Relaxed structures from a DFT study of S on N's site at the threading edge (a-type) dislocation in GaN (P63mc)

They can include metastable forms and reference structures, such as a clean host or a free molecule. Learned potentials proposed many of the starting structures, and made any amorphous part.

The defect in the dipole's cell (Ga340N339S, charge +1), relaxed in r2SCAN:
680
Lattice="27.1075 0 -0.0001 1.6682 27.6389 -0.0003 0 0 10.3674" pbc="T T T"
Ga 16.164 0.249 0.003
Ga 19.528 0.196 0.002
Ga 22.921 0.298 0.001
Ga 26.308 0.439 -0.001
Ga 12.746 0.457 0.001
Ga 9.342 0.655 -0.001
Ga 18.081 13.941 -0.001
Ga 21.133 13.899 0
Ga 19.604 16.588 0.002
Ga 22.595 16.746 0.003
Ga 25.542 17.047 0.001
Ga 1.438 17.251 -0.001
Ga 18.269 19.462 0.038
Ga 23.846 19.78 0.018
Ga 15.339 19.901 0.004
Ga 26.88 19.966 0.005
Ga 2.878 20.101 0
Ga 12.279 20.072 0
Ga 17.337 22.608 0.046
Ga 24.92 22.607 0.008
Ga 28.203 22.762 0
Ga 19.51 25.086 0.021
Ga 22.99 25.219 0.012
Ga 16.015 25.34 0.005
Ga 26.383 25.355 0.004
Ga 2.641 25.504 0
Ga 12.633 25.518 0.001
Ga 9.3 25.621 -0.001
Ga 21.74 22.52 0.142
Ga 21.02 19.247 0.15
N 18.019 8.403 1.945
N 21.155 8.387 1.944
N 14.916 8.514 1.944
N 24.291 8.463 1.943
N 27.392 8.623 1.94
N 11.89 8.721 1.938
N 3.296 8.844 1.927
N 9.059 9.123 1.895
N 6.11 9.22 1.88
N 19.605 11.162 1.937
N 22.672 11.199 1.937
N 16.555 11.252 1.937
N 25.709 11.358 1.937
N 13.559 11.464 1.936
N 1.596 11.58 1.933
N 10.632 11.766 1.923
N 4.535 11.854 1.916
N 7.599 11.931 1.915
N 21.126 13.931 1.929
N 18.096 13.972 1.93
N 24.132 14.089 1.933
N 15.119 14.203 1.934
N 27.113 14.326 1.937
N 2.99 14.549 1.931
N 12.158 14.469 1.933
N 9.128 14.636 1.929
N 6.047 14.66 1.929
N 19.604 16.655 1.916
N 22.581 16.793 1.928
N 16.661 16.919 1.925
N 25.53 17.071 1.941
N 13.7 17.197 1.939
N 1.429 17.269 1.939
N 4.49 17.393 1.938
N 7.584 17.426 1.937
N 10.667 17.363 1.938
N 21.01 19.518 1.948
N 18.236 19.586 1.926
N 23.869 19.81 1.947
N 15.324 19.916 1.941
N 26.891 19.978 1.945
N 2.881 20.105 1.944
N 12.272 20.084 1.943
N 6.019 20.172 1.944
N 9.161 20.166 1.944
N 14.121 22.728 1.95
N 16.171 0.209 1.972
N 19.527 0.164 1.969
N 22.919 0.268 1.963
N 12.758 0.413 1.968
N 26.306 0.405 1.961
N 2.59 0.564 1.962
N 9.348 0.629 1.97
N 5.978 0.689 1.968
N 17.869 2.898 1.961
N 21.186 2.898 1.96
N 14.535 2.992 1.964
N 24.535 2.995 1.958
N 0.8 3.134 1.958
N 11.133 3.198 1.968
N 4.214 3.312 1.964
N 7.674 3.44 1.979
N 19.543 5.618 1.954
N 16.282 5.667 1.956
N 22.806 5.651 1.953
N 12.985 5.802 1.961
N 26.097 5.76 1.953
N 2.317 5.925 1.956
N 9.588 6.073 1.972
N 5.737 6.197 1.967
N 21.678 22.445 1.992
N 17.412 22.5 1.976
N 24.929 22.585 1.963
N 28.21 22.746 1.955
N 4.369 22.86 1.953
N 7.62 22.902 1.953
N 10.867 22.859 1.954
N 19.514 25.033 1.989
N 22.99 25.191 1.974
N 16.038 25.273 1.971
N 26.383 25.324 1.963
N 2.64 25.475 1.959
N 12.639 25.49 1.965
N 5.981 25.59 1.96
N 9.302 25.6 1.962
Ga 19.524 2.021 2.591
Ga 16.187 2.071 2.592
Ga 22.884 2.106 2.59
Ga 26.254 2.239 2.591
Ga 12.795 2.262 2.595
Ga 2.542 2.404 2.592
Ga 5.961 2.55 2.595
Ga 9.367 2.489 2.597
Ga 17.9 4.744 2.59
Ga 21.181 4.743 2.589
Ga 14.604 4.838 2.59
Ga 24.479 4.831 2.588
Ga 0.696 4.967 2.587
Ga 11.234 5.037 2.596
Ga 4.094 5.151 2.591
Ga 7.706 5.302 2.634
Ga 16.428 7.505 2.591
Ga 19.58 7.458 2.59
Ga 22.746 7.49 2.589
Ga 13.319 7.631 2.592
Ga 25.899 7.593 2.589
Ga 1.889 7.742 2.588
Ga 10.293 7.845 2.595
Ga 4.879 7.947 2.586
Ga 18.053 10.234 2.59
Ga 21.149 10.217 2.59
Ga 24.237 10.296 2.589
Ga 14.991 10.35 2.59
Ga 27.281 10.46 2.587
Ga 11.991 10.564 2.587
Ga 3.165 10.677 2.582
Ga 9.074 10.925 2.586
Ga 6.082 10.997 2.582
Ga 19.6 12.979 2.588
Ga 22.671 13.019 2.589
Ga 16.545 13.075 2.588
Ga 25.693 13.19 2.587
Ga 13.556 13.302 2.586
Ga 1.57 13.418 2.584
Ga 10.597 13.582 2.587
Ga 4.546 13.659 2.586
Ga 7.581 13.727 2.586
Ga 21.13 15.733 2.584
Ga 18.065 15.777 2.587
Ga 24.135 15.911 2.586
Ga 15.096 16.031 2.588
Ga 27.099 16.164 2.587
Ga 12.133 16.296 2.589
Ga 2.994 16.37 2.588
Ga 6.044 16.476 2.588
Ga 9.109 16.452 2.589
Ga 19.636 18.441 2.581
Ga 22.517 18.621 2.579
Ga 16.67 18.725 2.6
Ga 25.441 18.911 2.591
Ga 13.737 19.03 2.592
Ga 1.371 19.099 2.59
Ga 4.468 19.219 2.588
Ga 10.69 19.19 2.59
Ga 7.587 19.251 2.588
Ga 23.314 21.598 2.577
Ga 15.642 21.721 2.609
Ga 26.621 21.795 2.583
Ga 2.768 21.932 2.586
Ga 12.444 21.908 2.59
Ga 6.003 22.002 2.587
Ga 9.227 21.996 2.588
Ga 21.319 24.211 2.591
Ga 17.706 24.345 2.61
Ga 24.732 24.414 2.582
Ga 14.276 24.56 2.594
Ga 28.106 24.574 2.588
Ga 4.335 24.693 2.588
Ga 7.639 24.738 2.589
Ga 10.938 24.695 2.59
Ga 19.516 26.929 2.593
Ga 22.922 27.021 2.591
Ga 16.088 27.126 2.596
Ga 26.316 27.157 2.59
Ga 2.597 27.309 2.59
Ga 12.676 27.337 2.593
Ga 5.973 27.434 2.59
Ga 9.316 27.448 2.592
Ga 7.555 8.425 2.714
Ga 18.697 21.259 2.706
N 17.903 4.756 4.548
N 21.181 4.757 4.546
N 24.473 4.848 4.544
N 0.686 4.987 4.545
N 16.435 7.503 4.536
N 19.582 7.459 4.537
N 22.743 7.492 4.536
N 13.334 7.621 4.533
N 25.887 7.59 4.532
N 1.863 7.729 4.525
N 10.319 7.82 4.524
N 4.836 7.919 4.513
N 7.543 8.133 4.513
N 18.049 10.226 4.531
N 21.149 10.211 4.531
N 14.983 10.334 4.53
N 24.241 10.286 4.53
N 27.284 10.442 4.528
N 11.979 10.543 4.527
N 3.168 10.659 4.521
N 9.054 10.876 4.507
N 6.091 10.96 4.497
N 19.595 12.969 4.525
N 22.678 13.006 4.525
N 16.529 13.059 4.525
N 25.705 13.171 4.527
N 13.538 13.281 4.528
N 1.582 13.398 4.526
N 4.557 13.638 4.517
N 10.579 13.557 4.521
N 7.577 13.707 4.514
N 21.13 15.713 4.515
N 18.046 15.758 4.516
N 24.15 15.887 4.523
N 15.086 16.016 4.527
N 27.105 16.146 4.531
N 12.122 16.278 4.528
N 3.001 16.355 4.528
N 9.103 16.438 4.526
N 6.046 16.463 4.526
N 19.584 18.394 4.485
N 22.549 18.562 4.507
N 16.689 18.72 4.521
N 25.429 18.894 4.536
N 13.749 19.017 4.535
N 1.364 19.089 4.538
N 4.466 19.214 4.536
N 7.588 19.246 4.535
N 10.695 19.181 4.536
N 2.759 21.939 4.547
N 6.003 22.009 4.545
N 9.234 22.001 4.546
N 19.525 2.039 4.556
N 16.185 2.092 4.557
N 22.881 2.127 4.552
N 12.793 2.29 4.559
N 26.25 2.267 4.551
N 2.541 2.433 4.555
N 9.365 2.51 4.567
N 5.963 2.571 4.565
N 14.608 4.855 4.551
N 11.236 5.062 4.559
N 4.086 5.175 4.554
N 7.693 5.313 4.59
N 18.878 21.324 4.57
N 23.305 21.586 4.57
N 15.699 21.73 4.562
N 26.601 21.797 4.553
N 12.465 21.912 4.551
N 21.283 24.256 4.566
N 17.705 24.353 4.568
N 24.721 24.434 4.557
N 14.285 24.575 4.559
N 28.099 24.595 4.552
N 4.334 24.713 4.551
N 10.944 24.71 4.554
N 7.642 24.754 4.551
N 19.509 26.948 4.567
N 22.911 27.041 4.561
N 16.086 27.151 4.563
N 26.311 27.184 4.554
N 2.596 27.338 4.553
N 12.676 27.36 4.56
N 5.975 27.458 4.556
N 9.317 27.469 4.558
Ga 16.163 0.246 5.185
Ga 19.525 0.195 5.186
Ga 22.92 0.297 5.186
Ga 12.751 0.449 5.185
Ga 26.308 0.439 5.183
Ga 2.591 0.597 5.182
Ga 5.976 0.712 5.183
Ga 9.343 0.654 5.184
Ga 17.869 2.921 5.182
Ga 21.188 2.923 5.181
Ga 14.532 3.021 5.181
Ga 24.535 3.021 5.18
Ga 0.799 3.165 5.179
Ga 11.128 3.231 5.181
Ga 4.213 3.347 5.178
Ga 7.67 3.452 5.181
Ga 19.546 5.629 5.178
Ga 16.286 5.677 5.178
Ga 22.807 5.663 5.177
Ga 12.989 5.813 5.174
Ga 26.092 5.771 5.173
Ga 2.31 5.936 5.167
Ga 9.582 6.092 5.169
Ga 5.744 6.236 5.162
Ga 18.02 8.396 5.181
Ga 21.156 8.382 5.179
Ga 14.918 8.5 5.181
Ga 24.291 8.455 5.178
Ga 27.386 8.607 5.177
Ga 11.892 8.699 5.181
Ga 3.283 8.822 5.173
Ga 9.018 9.064 5.163
Ga 6.128 9.166 5.153
Ga 19.603 11.146 5.181
Ga 16.543 11.233 5.182
Ga 22.678 11.182 5.181
Ga 25.719 11.337 5.179
Ga 13.545 11.439 5.179
Ga 1.604 11.557 5.175
Ga 10.606 11.735 5.174
Ga 4.55 11.826 5.171
Ga 7.592 11.905 5.171
Ga 18.081 13.946 5.182
Ga 21.13 13.905 5.181
Ga 24.148 14.06 5.182
Ga 15.098 14.177 5.179
Ga 27.129 14.301 5.178
Ga 12.134 14.443 5.178
Ga 3.006 14.527 5.178
Ga 6.049 14.644 5.177
Ga 9.115 14.617 5.178
Ga 19.594 16.609 5.179
Ga 22.596 16.737 5.185
Ga 16.646 16.897 5.186
Ga 25.542 17.047 5.183
Ga 13.683 17.173 5.181
Ga 1.439 17.251 5.183
Ga 10.656 17.346 5.182
Ga 4.495 17.381 5.181
Ga 7.581 17.415 5.181
Ga 18.259 19.581 5.169
Ga 23.849 19.774 5.2
Ga 15.333 19.899 5.188
Ga 26.88 19.965 5.188
Ga 2.878 20.102 5.184
Ga 12.276 20.073 5.186
Ga 6.019 20.171 5.182
Ga 9.161 20.163 5.183
Ga 17.46 22.508 5.189
Ga 24.921 22.61 5.193
Ga 14.135 22.738 5.194
Ga 28.203 22.763 5.185
Ga 4.367 22.874 5.182
Ga 7.622 22.913 5.182
Ga 10.871 22.869 5.184
Ga 19.493 25.085 5.198
Ga 22.993 25.217 5.192
Ga 16.032 25.308 5.192
Ga 26.382 25.354 5.185
Ga 2.64 25.504 5.184
Ga 12.636 25.515 5.185
Ga 5.982 25.612 5.182
Ga 9.3 25.621 5.183
Ga 21.017 19.223 5.298
Ga 21.725 22.525 5.253
N 22.907 0.249 7.148
N 26.301 0.399 7.144
N 2.588 0.562 7.146
N 17.869 2.897 7.145
N 21.185 2.896 7.144
N 14.535 2.993 7.148
N 24.531 2.988 7.142
N 0.798 3.132 7.142
N 4.213 3.31 7.148
N 19.543 5.618 7.138
N 22.806 5.65 7.137
N 16.282 5.667 7.14
N 12.985 5.803 7.145
N 26.095 5.758 7.137
N 2.316 5.924 7.14
N 18.019 8.403 7.129
N 21.155 8.387 7.128
N 14.917 8.515 7.128
N 24.291 8.463 7.127
N 27.391 8.623 7.124
N 11.89 8.723 7.122
N 3.295 8.844 7.111
N 9.059 9.123 7.078
N 6.11 9.22 7.064
N 19.605 11.162 7.121
N 22.672 11.2 7.12
N 16.555 11.255 7.121
N 25.707 11.361 7.121
N 13.561 11.467 7.12
N 1.595 11.581 7.117
N 10.633 11.768 7.107
N 4.535 11.855 7.1
N 7.599 11.931 7.098
N 21.126 13.931 7.111
N 18.098 13.975 7.113
N 24.126 14.097 7.118
N 15.124 14.213 7.119
N 27.11 14.328 7.12
N 12.159 14.472 7.117
N 2.989 14.55 7.115
N 9.129 14.637 7.113
N 6.046 14.661 7.112
N 19.612 16.653 7.095
N 22.563 16.813 7.112
N 16.678 16.945 7.121
N 25.523 17.074 7.123
N 13.705 17.203 7.122
N 1.425 17.271 7.123
N 4.489 17.394 7.122
N 7.585 17.426 7.121
N 10.67 17.364 7.122
N 18.299 19.644 7.085
N 20.969 19.574 7.106
N 23.843 19.802 7.128
N 15.347 19.924 7.125
N 26.875 19.977 7.128
N 2.875 20.105 7.128
N 12.286 20.082 7.128
N 6.019 20.172 7.128
N 9.165 20.166 7.128
N 21.375 22.361 7.121
N 17.588 22.463 7.136
N 24.863 22.575 7.148
N 28.191 22.741 7.14
N 4.364 22.858 7.138
N 7.624 22.9 7.138
N 10.884 22.854 7.141
N 26.369 25.312 7.146
N 2.635 25.471 7.143
N 12.647 25.483 7.149
N 5.981 25.588 7.144
N 9.305 25.597 7.146
N 16.17 0.213 7.154
N 19.525 0.16 7.153
N 12.762 0.409 7.152
N 9.35 0.626 7.154
N 5.979 0.687 7.152
N 11.134 3.196 7.151
N 7.674 3.439 7.163
N 9.588 6.072 7.156
N 5.736 6.196 7.15
N 14.179 22.713 7.151
N 19.505 25.056 7.172
N 22.953 25.136 7.155
N 16.053 25.26 7.158
Ga 19.385 21.306 7.385
Ga 15.792 21.721 7.745
Ga 19.526 2.019 7.775
Ga 16.185 2.073 7.775
Ga 22.879 2.095 7.774
Ga 26.252 2.235 7.774
Ga 12.796 2.26 7.777
Ga 2.542 2.402 7.776
Ga 5.962 2.549 7.779
Ga 9.368 2.487 7.781
Ga 17.901 4.743 7.773
Ga 21.181 4.741 7.772
Ga 14.603 4.838 7.774
Ga 24.477 4.827 7.772
Ga 0.695 4.965 7.771
Ga 11.234 5.037 7.779
Ga 4.094 5.15 7.775
Ga 7.707 5.301 7.817
Ga 16.428 7.506 7.775
Ga 19.58 7.457 7.774
Ga 22.746 7.489 7.773
Ga 13.319 7.632 7.776
Ga 25.899 7.592 7.772
Ga 1.889 7.742 7.772
Ga 10.293 7.846 7.778
Ga 4.879 7.947 7.77
Ga 18.053 10.235 7.774
Ga 21.149 10.217 7.773
Ga 24.237 10.296 7.773
Ga 14.992 10.352 7.774
Ga 27.28 10.461 7.771
Ga 11.993 10.566 7.77
Ga 3.164 10.678 7.766
Ga 9.074 10.925 7.77
Ga 6.081 10.998 7.765
Ga 19.601 12.979 7.772
Ga 22.671 13.019 7.772
Ga 16.546 13.079 7.771
Ga 25.689 13.195 7.771
Ga 13.56 13.308 7.769
Ga 1.568 13.418 7.768
Ga 10.599 13.584 7.77
Ga 4.545 13.659 7.769
Ga 7.582 13.728 7.77
Ga 21.129 15.728 7.77
Ga 18.068 15.78 7.768
Ga 24.125 15.922 7.77
Ga 15.108 16.049 7.767
Ga 27.094 16.166 7.771
Ga 12.139 16.301 7.771
Ga 2.991 16.372 7.772
Ga 6.044 16.477 7.771
Ga 9.111 16.454 7.772
Ga 19.603 18.432 7.751
Ga 22.486 18.634 7.769
Ga 16.736 18.785 7.754
Ga 25.428 18.909 7.779
Ga 13.762 19.038 7.773
Ga 1.363 19.101 7.774
Ga 4.465 19.22 7.772
Ga 10.699 19.192 7.773
Ga 7.589 19.252 7.772
Ga 23.258 21.565 7.762
Ga 26.597 21.79 7.769
Ga 2.76 21.931 7.77
Ga 12.48 21.905 7.767
Ga 6.003 22.002 7.771
Ga 9.236 21.995 7.771
Ga 21.253 24.216 7.775
Ga 17.725 24.298 7.768
Ga 24.719 24.406 7.777
Ga 14.291 24.55 7.772
Ga 28.101 24.57 7.773
Ga 4.334 24.692 7.772
Ga 7.641 24.737 7.773
Ga 10.944 24.691 7.773
Ga 19.507 26.938 7.779
Ga 22.907 26.997 7.773
Ga 16.093 27.117 7.773
Ga 26.311 27.149 7.775
Ga 2.595 27.307 7.774
Ga 12.68 27.332 7.775
Ga 5.973 27.433 7.774
Ga 9.318 27.446 7.775
Ga 7.555 8.426 7.898
N 19.526 2.039 9.739
N 16.185 2.094 9.741
N 22.881 2.128 9.734
N 12.792 2.294 9.742
N 26.25 2.267 9.734
N 2.541 2.433 9.739
N 5.963 2.57 9.749
N 17.904 4.757 9.732
N 21.181 4.757 9.73
N 24.474 4.848 9.728
N 14.608 4.856 9.734
N 0.686 4.987 9.729
N 11.235 5.064 9.742
N 4.086 5.175 9.738
N 16.435 7.503 9.72
N 19.582 7.459 9.721
N 22.743 7.491 9.719
N 13.334 7.621 9.716
N 25.888 7.59 9.715
N 1.863 7.729 9.709
N 10.319 7.821 9.708
N 4.836 7.919 9.696
N 7.543 8.133 9.696
N 18.049 10.226 9.715
N 21.149 10.211 9.715
N 14.983 10.334 9.714
N 24.242 10.285 9.713
N 27.284 10.443 9.711
N 11.979 10.543 9.711
N 3.168 10.66 9.704
N 9.054 10.877 9.69
N 6.091 10.96 9.681
N 19.596 12.968 9.709
N 22.681 13.003 9.708
N 16.528 13.058 9.708
N 25.705 13.173 9.71
N 13.538 13.282 9.71
N 1.582 13.398 9.71
N 4.557 13.638 9.7
N 10.579 13.557 9.704
N 7.577 13.707 9.698
N 21.139 15.704 9.698
N 18.049 15.753 9.698
N 24.147 15.891 9.705
N 15.083 16.018 9.707
N 27.104 16.147 9.714
N 12.123 16.28 9.712
N 3.001 16.356 9.711
N 9.103 16.438 9.71
N 6.047 16.464 9.709
N 19.607 18.366 9.668
N 22.536 18.574 9.685
N 16.701 18.733 9.694
N 25.426 18.894 9.721
N 13.76 19.021 9.719
N 1.363 19.089 9.72
N 4.466 19.214 9.719
N 7.589 19.246 9.719
N 10.698 19.181 9.719
N 23.301 21.588 9.727
N 15.737 21.73 9.729
N 26.6 21.797 9.732
N 2.759 21.939 9.729
N 12.472 21.909 9.729
N 6.004 22.009 9.728
N 9.237 22.001 9.728
N 21.296 24.257 9.747
N 24.722 24.436 9.743
N 14.285 24.578 9.742
N 28.099 24.595 9.736
N 4.334 24.712 9.734
N 10.945 24.71 9.737
N 7.642 24.754 9.735
N 22.914 27.042 9.738
N 16.083 27.166 9.741
N 26.311 27.184 9.737
N 2.596 27.338 9.737
N 12.676 27.362 9.743
N 5.975 27.458 9.739
N 9.317 27.469 9.741
N 9.364 2.511 9.75
N 7.693 5.314 9.773
S 19.397 21.479 9.758
N 17.692 24.375 9.753
N 19.508 26.949 9.754
Ga 5.744 6.237 10.346
Ga 9.018 9.064 10.347
Ga 6.128 9.166 10.336
Ga 2.591 0.597 10.366
Ga 5.976 0.712 10.366
Ga 17.87 2.922 10.365
Ga 21.189 2.924 10.364
Ga 14.532 3.023 10.365
Ga 24.536 3.022 10.363
Ga 0.799 3.165 10.362
Ga 11.127 3.233 10.365
Ga 4.213 3.348 10.361
Ga 7.67 3.453 10.365
Ga 19.546 5.629 10.362
Ga 16.286 5.677 10.361
Ga 22.807 5.663 10.36
Ga 12.989 5.814 10.357
Ga 26.092 5.772 10.357
Ga 2.31 5.937 10.35
Ga 9.582 6.093 10.352
Ga 18.02 8.396 10.364
Ga 21.156 8.382 10.363
Ga 14.917 8.5 10.365
Ga 24.292 8.455 10.362
Ga 27.386 8.607 10.36
Ga 11.892 8.699 10.364
Ga 3.283 8.822 10.357
Ga 19.603 11.145 10.365
Ga 16.543 11.232 10.365
Ga 22.679 11.181 10.365
Ga 25.719 11.338 10.362
Ga 13.544 11.439 10.362
Ga 1.604 11.557 10.359
Ga 10.606 11.735 10.357
Ga 4.55 11.826 10.355
Ga 7.592 11.905 10.355
Ga 24.148 14.062 10.364
Ga 15.097 14.176 10.361
Ga 27.129 14.302 10.362
Ga 12.134 14.444 10.362
Ga 3.006 14.527 10.361
Ga 6.049 14.644 10.36
Ga 9.115 14.617 10.361
Ga 16.645 16.883 10.359
Ga 13.683 17.174 10.365
Ga 10.656 17.346 10.365
Ga 4.495 17.381 10.365
Ga 7.581 17.415 10.364
Ga 6.019 20.171 10.366
Ga 9.163 20.163 10.366
Ga 14.128 22.742 10.358
Ga 4.368 22.873 10.365
Ga 7.623 22.913 10.365
Ga 10.872 22.869 10.364
Ga 5.982 25.612 10.366
